Calculated properties

We ran DD-r²SCAN on a pair made of a vanadium-for-Si substitution and a Cl-for-C substitution in 4H-SiC (on the quasi-cubic site of C and the quasi-cubic site of Si, net spin 2 μB at charge +2 and 3 μB at charge +1) (remark: the spin is unsure; other motions may carry the capture; the carrier moves to other atoms on the way, and a lower barrier may exist; such barriers missed their lab check, and real ones can be far lower) and found that its Marcus capture barrier (electron capture at charge +2) is 0.15 eV.

We ran ωB97M-V/C-PCM//B3LYP-D4 on splitting of Si(CH₃)(OH)₂–OSi(OH)₃ (a cluster mimicking low-k organosilica) at the Si–O bond by HF₂⁻ under aqueous conditions (with 3 extra explicit water molecules and 1 M etchant, via an associative route) (remark: this method missed its lab check) and found that its Gibbs energy of the reactant complex relative to the separated reactants (25 °C) is -3.9 kJ/mol and its Gibbs energy of the first intermediate relative to the separated reactants (adduct, 25 °C) is 37.7 kJ/mol.

When the etch step *TiCl2 + HF(g) → *TiCl2-F + H (on 1 O), where F is shared with Ti (HF splitting its H-F bond) on chlorinated rutile TiO₂(110) surface with 2.6 terminal and 2.6 bridging Cl atoms per nm² (initial bonds (Å) of one Ti at the site: O 1.83, O 1.84, O 1.96, O 2.01, Cl 2.47, Cl 2.50, cell area (nm²): 1.15) is calculated with r²SCAN+rVV10 (remark: includes the strain of a crowded layer; sensitive to the slab's thickness; the saddle covers only a later part of the step), the Ti-F distance at the transition state (a bond that the reaction forms) is 2.38 Å, the F-H distance at the transition state (a bond that the reaction breaks) is 0.97 Å and the lower bound on the transition state's imaginary frequency is 153 cm-1.

We ran HSE on an O atom (bonded to 2 Si at 1.60 to 1.72 Å with an angle of 138°; 3.4 Å from the defect's centre; 0.1 Å into the amorphous SiO2 from the interface) at interstitial H (charge -1; 2.6 Å into the Si from the interface) in a stack of SiO₂-covered Si(110) (remark: one small model of the interface) and found that its intrinsic-atomic-orbital (IAO) charge of O (ground state) is -0.95 e.

When an O atom (bonded to 4 In at 2.11 to 2.25 Å) in amorphous ternary oxide containing indium and gallium in a mole ratio of 2 to 1 (quenched structure 5, no defects) is calculated with r²SCAN (remark: such values missed their lab check; a learned potential made the glass), the quadrupole coupling C_Q of ¹⁷O is -2.33 MHz and the field-gradient asymmetry η is 0.47.

When a Tc-for-Sn substitution in cassiterite (SnO₂) (charge 0, spin 3/2, about D2h symmetry, nucleus: Sn with 6 O at 2.06 to 2.07 Å, 3.71 Å from the atom with the most spin, mean of 4 alike, the higher in isotropic coupling's size of 2 such) is calculated with DD-PBE0 on HSE06 geometries, the net spin on the atom (in its Voronoi cell) is 0.003 electrons.

When the reaction O-H* + SiH3(NiPr2) → O-SiH3* + HNiPr2 (first ligand exchange) on dried amorphous SiO2, with strained, exposed Si and 1.4 free OH per nm² (1.45 nm² cell) is calculated with HSE06-D3(BJ)//r²SCAN+rVV10 with a CCSD(T) cluster correction (remark: not checked against measurements; a more strongly bound state lies off this path; may bind too strongly, as part of the slab is held; one patch of a glass that a learned potential made; the gas binds more strongly elsewhere, from where a barrier would be higher), the adsorption energy before reaction (negative if bound) is -0.92 eV.

We ran rev-vdW-DF2 on Cl diffusion along the coincidence interface of Rh(111) with two sheets of graphene (13 surface cells on 16 of graphene, rotated 13.9°, with graphene strained by -1.6% and -1.6%) (remark: the same calculation in r2SCAN missed its lab check; an idealized interface) and found that its segregation energy from its most stable site in bulk Rh (negative if bound) is -2.84 eV.

We ran GGA-PBEsol on In_3 on clean β-Si₃N₄(0001) (best structure from the search, no reaction with the substrate) (remark: the same calculation in r2SCAN+rVV10 missed its lab check; the surface is metastable, as it has a lower form) and found that its binding energy per atom against isolated adatoms (positive if bound) is 0.15 eV, its energy to detach one atom as an isolated adatom is -0.40 eV and its binding energy per atom against free atoms (positive if bound) is 3.12 eV.

We ran CCSD(T)//ωB97X-D3(BJ) on the gas-phase reaction SiH(CH₃)₂(NH₂) + NH₃ → SiH(CH₃)(NH₂)₂ + CH₄ (remark: the same calculation in ωB97M-V missed its lab check on activation energies) and found that its activation enthalpy at 298 K (from separated reactants, singlet path) is 187.7 kJ/mol.

When a Zn atom (with a share of the trapped electrons; neighbours O at 1.92 and 2.06 Å; nearest metal Zn at 2.42 Å; 1.62 Å from the defect) at an O vacancy (charge 0; the missing O was bonded to 2 Ga and 2 Zn; nearest metals Zn at 1.6 Å, Zn at 1.6 Å, Ga at 1.9 Å, Ga at 2.5 Å and Ga at 3.5 Å) in amorphous ternary oxide containing gallium and zinc in a mole ratio of 2 to 1 is calculated with r²SCAN (remark: such values missed their lab check; a learned potential made the glass), the quadrupole coupling C_Q of ⁶⁷Zn is 41.8 MHz and the field-gradient asymmetry η is 0.56.

We ran r²SCAN+rVV10 on a gain peak (mostly the O-H stretch of hydrogen-bonded OH bonded to two Al; the higher in wavenumber of 2 such) in the infrared difference spectrum (after less before, reacting groups only, field normal to the surface, 20 cm-1 line width) of the step O-SiMe3* + ZnEt2 → O-ZnEt* + SiMe3Et (earlier: SiMe3(NMe2) binds at O-H and loses NMe2 as HNMe2) on hydroxyl-terminated α-Al₂O₃(0001) (15.3 μ-OH/nm²) (A_cell = 1.4 nm²) (remark: such values missed their lab check in r2SCAN+rVV10; the product may have lower forms) and found that its harmonic wavenumber is 3751 cm-1.

We ran rev-vdW-DF2 on the reaction MoF₅* + SiCl₃* → MoF₄* + SiCl₃F* on the Si-terminated Mo₅Si₃(110) surface (remark: this method missed its lab check; a much lower path may exist; further bonds break past the saddle) and found that its activation barrier from the separately adsorbed reactants is 1.53 eV.

When SnCl₄ + CH₃C(O)OH → Sn(CH₃C(O)O)Cl₃ + HCl (protonolysis, gas phase) is calculated with transition-state theory with Eckart tunneling on PBE0-D3(BJ)//ωB97X-D3(BJ) (remark: the same calculation in ωB97M-V missed its lab check on rates), the log10 of the rate constant in cm³ molecule⁻¹ s⁻¹ (100 °C, high-pressure limit) is -20.3, the log10 of the rate constant in cm³ molecule⁻¹ s⁻¹ (200 °C, high-pressure limit) is -19.1, the log10 of the rate constant in cm³ molecule⁻¹ s⁻¹ (300 °C, high-pressure limit) is -18.2 and the log10 of the rate constant in cm³ molecule⁻¹ s⁻¹ (400 °C, high-pressure limit) is -17.6.

When the reaction Ni(CH3NC(CH3)NCH2)(Me-amd)* → Ni(Me-amd)* + CH3NC(CH3)NCH2* on Ni(111) (Me-amd: N,N'-dimethylacetamidinate) is calculated with rev-vdW-DF2 (remark: this method puts whole depositions too far uphill), the reaction energy (each species adsorbed separately) is 0.31 eV.

When V_O near the Al₂SiO₅/GaN(0001) interface (3.3 Å into the amorphous Al2SiO5 from interface 2, the N face, (000-1), of GaN against Al2SiO5, at a site bonded to 1 Al + 1 Si, Fermi level at the VBM of GaN, against O2 molecules) is calculated with HISS (remark: one site in one model; not checked against measurements), the formation energy (charge 0) is 6.21 eV.

When h-BN-like GaN with 16.7% In substitution on the cation sublattice, layers constrained to be planar (wz (0001) in-plane lattice, ε∥ = -3%, 1 SQS, Ga₄₀In₈N₄₈) is calculated with r²SCAN+rVV10 (remark: not checked against measurements), the lattice constant a is 3.139 Å and the lattice constant c is 5.977 Å.

When vacancy-assisted Ir migration in titanium silicide TiSi (space group Pnma, orthorhombic) (on the Ti site, paired with a V_Ti, axes b < c < a) is calculated with optB86b-vdW on r²SCAN geometries (remark: not checked against measurements; activation energies built on it missed their lab check), the migration barrier (along [010]) is 3.21 eV and the upper bound on the migration barrier (in all three dimensions) is 3.67 eV.

We ran HSE on In on Si's site near the interface of SiO2 on Si0.75Ge0.25(001) strained to Si (distance from interface 1 into the Si₀.₇₅Ge₀.₂₅: 3.5 Å) (remark: one site in one model; shallow levels aren't counted) and found that its stable charge across the gap of Si0.75Ge0.25 is -1 e.

When the reaction Si-O + CH3OH → Si-OCH3 + H-O of one molecule with one Si-O bond in methylated silica glass (SiCOH) with three Si atoms per methyl group (simulation cell Si₃₀C₁₀O₅₅H₃₀) (single reaction site picked for a low TS: breaking bond 1.63 Å, first shell of attacked Si 4 O, first shell of leaving O 2 Si, angle at leaving atom 126°) is calculated with r²SCAN+rVV10 (remark: barely checked against measurements; the glass is a bond-switching model; probably about 0.2 eV too low, to judge by coupled cluster on molecules), the transition-state energy (relative to the free gas and the empty glass) is 0.25 eV and the activation barrier (from the molecule's lowest state beside the bond) is 0.85 eV.

When a pair made of a Sc-for-Al substitution and a C-for-N substitution in wurtzite AlN (space group P6₃mc, hexagonal) (charge 0, spin 1/2, about C3v symmetry, nucleus: N with 4 Al at 1.90 to 1.93 Å, 5.13 Å from the atom with the most spin) is calculated with HSE, the isotropic ¹⁴N hyperfine coupling a is 0.35 MHz, the axial ¹⁴N hyperfine coupling b (A∥ = a + 2b) is 0.22 MHz, the quadrupole coupling eQVzz/h of ¹⁴N is 0.30 MHz, the field-gradient asymmetry η is 0.00, the net spin on the atom (in its Voronoi cell) is 0.003 electrons and the net p spin on the atom (in its PAW sphere) is 0.002 electrons.

When In₂O₃ (Ia-3) doped with tellurium to 9.5×10²⁰ cm⁻³ (3.12% of the indium sites) (neutral dopants in a periodic cell, adjacent to 6 O, pure-host r2SCAN lattice, point group 3 at the site) is calculated with r²SCAN (remark: not checked against measurements; another form is close in energy, and other methods may prefer it), the linear lattice strain per dopant density is 3.09 Å³ and the computed change in the band gap from the dopants' lattice strain alone is -0.050 eV.

When θ-CuAl₂(001)/WC-type TaN(0001) coincidence interface with Al and N terminations respectively, S on an Al site (1.08 nm² of interface per solute atom, surface cell ratio 3:15, relative rotation 15°, residual TaN strain 0.1% / -3.7%) is calculated with r²SCAN (remark: this method missed its lab check; an idealized interface, with no sites tried inside the TaN; the fracture surfaces are metastable; may depend strongly on the coverage; the conductor would break within itself first), the Rice-Wang change in the work of separation per solute atom (negative if embrittling) (solute on the CuAl2 fracture surface) is -1.52 eV and the change in the work of separation per area (solute on the CuAl2 fracture surface) is -0.23 J/m².

We ran r²SCAN+rVV10 with HSE06 band edges on a Re-for-Al substitution in gallium aluminum antimonide GaAlSb₂ (space group P4̄m2, tetragonal) (atomically ordered alloy) (remark: such peaks were too low in GaN) and found that its emission peak if radiative (electron capture at charge +1) is 0.82 eV.

We ran PBEsol on HSE06 geometries on a pair made of a Ti-for-Hf substitution and a Sc-for-Hf substitution in baddeleyite-type HfO₂ (charge 0, spin 1/2, about C1 symmetry, nucleus: Ti with 7 O at 1.82 to 2.36 Å, part of the defect, 4.23 Å from the atom with the most spin) (remark: not checked against measurements; a lower, rearranged state exists) and found that its quadrupole coupling eQVzz/h of ⁴⁷Ti is 17.9 MHz.

When one Kr atom in H₁₂Si₁₀₈ model of a-Si:H with 10% H (most stable site in a single supercell, center 2.57 Å from the nearest unperturbed host atom, shortest guest–host distance d(Kr–H) = 2.68 Å, static) is calculated with r²SCAN+rVV10 (remark: a learned potential made the glass), the harmonic wavenumber of the guest with the glass held still (highest mode) is 80 cm-1, the harmonic wavenumber of the guest with the glass held still (2nd highest mode) is 60 cm-1 and the harmonic wavenumber of the guest with the glass held still (3rd highest mode) is 40 cm-1.

When AlCl₃(ads) → AlCl₂(ads) + Cl(ads) on acac-precovered (2.4 nm⁻²) Al/Ni-terminated NiAl(110) (1.64 nm² cell, acac: acetylacetonate) is calculated with optB88-vdW//rev-vdW-DF2 (remark: the same calculation in rev-vdW-DF2 missed its lab check on clean surfaces' barriers; the saddle has no imaginary mode on a rigid slab), the activation barrier from the adsorbed reactant is 0.25 eV and the energy of the transition state relative to the gas-phase reactant is -1.64 eV.

When a vanadium-for-La substitution in A-type La₂O₃ (overall spin moment 1 μB when the defect charge is +1, 2 μB when it is 0) is calculated with DD-r²SCAN (remark: such values missed their lab check), the relaxation energy (charge +1, from the geometry of charge 0) is 1.46 eV, the Huang Rhys factor (charge +1, from the geometry of charge 0) is 32, the effective phonon energy (charge +1, along the +1/0 configuration coordinate) is 42 meV, the relaxation energy (charge 0, from the geometry of charge +1) is 1.47 eV, the Huang Rhys factor (charge 0, from the geometry of charge +1) is 35 and the effective phonon energy (charge 0, along the +1/0 configuration coordinate) is 38 meV.

We ran r²SCAN on a pair made of an In vacancy and a Ga-for-In substitution in c-In₂O₃ (6-fold O-coordinated In site (mean distance 2.18 Å) and 6-fold O-coordinated In site (mean distance 2.19 Å), total magnetic moment 1 μB for q = -2 and 0 μB for q = -3, metastable configuration for q = -2) (remark: one charge is never the lowest (negative U); such energies were too low in their lab check) and found that its vertical photoionization energy (electron release from charge -3) is 0.92 eV.

We ran HSE on a regular O atom (as a self-trapping site) near the interface of amorphous HfO2 on amorphous InGaZn4O7 (3.6 Å deep in the a-HfO₂ layer measured from interface 2, bonded to 3 Hf) (remark: one site in one model; this method missed its lab check; includes rebonding) and found that its vertical level above valence band of amorphous InGaZn4O7 (charge +1 to 0) is 2.71 eV, its relaxation energy after the vertical transition (charge +1 to 0) is 1.70 eV and its mass-weighted displacement ΔQ between the charge states (+1/0) is 7.6 amu^½ Å.

When the reaction of the HF₂⁻ anion with GeH₂(SiH₃)–SiH₃ (model compound for SiGe) that cleaves the Ge–Si linkage in water (explicit solvation by 4 extra waters, 1 molar etchant, direct channel, not via an adduct) is calculated with ωB97M-V/SMD//B3LYP-D4 (remark: this method missed its lab check; ωB97M-V's barriers for Ge and SiGe are far above those from measured etch rates), the gas-phase electronic part of the Gibbs energy barrier at 25 °C is 68.8 kJ/mol, the continuum solvation part of the Gibbs energy barrier at 25 °C is 45.4 kJ/mol, the zero-point part of the Gibbs energy barrier at 25 °C is -4.8 kJ/mol, the thermal enthalpy part of the Gibbs energy barrier at 25 °C is 3.1 kJ/mol and the entropic (-TΔS) part of the Gibbs energy barrier at 25 °C is 42.9 kJ/mol.

When Ti replacing In near the interface of an amorphous HfO₂ layer on amorphous In₃GaZn₂O₈ (0.9 Å deep in the a-In₃GaZn₂O₈ layer measured from interface 2, bonded to 6 O) is calculated with HISS (remark: one site in one model; shallow levels aren't counted), the stable charge across the gap of amorphous In3GaZn2O8 is 1 e.